{"compound": "CuHgSBr", "space_group": "Pmma", "method": "r2SCAN+D4", "density [g/cm3]": 6.60, "energy above the lowest-energy combination of other phases [meV/atom]": 26, "experiment": "CuHgSBr (orthorhombic): density = 6.57 g/cm³ (298 K)"}